the study of a defect (r²SCAN, against HSE06's band edges) predicts that interstitial Na in HgGa4Sb4Te in R3m has a defect formation energy (DFE) with E_F at the center of the band gap, under defect-favoring growth conditions of 0.91 eV and a midgap interstitial formation energy E_form relative to the elemental phase of -0.82 eV.
the study of a defect (r²SCAN, against HSE06's band edges) gives interstitial Cl in Cd2Ge2AsP3 in C2 a defect formation energy (DFE) with E_F at the center of the band gap, under defect-favoring growth conditions of 2.98 eV and a midgap interstitial formation energy E_form relative to the elemental phase of 1.12 eV.
the study of a defect (r²SCAN, against HSE06's band edges) gives Si on Al's site in CaAl2O4 in P21/m a defect formation energy (DFE) with E_F at the center of the band gap, under defect-favoring growth conditions of 0.71 eV.
the study of a defect (r²SCAN, against HSE06's band edges) gives Ag on Ca's site in antiperovskite Ca3SnO in Pm-3m a defect formation energy (DFE) with E_F at the center of the band gap, under defect-favoring growth conditions of 1.19 eV.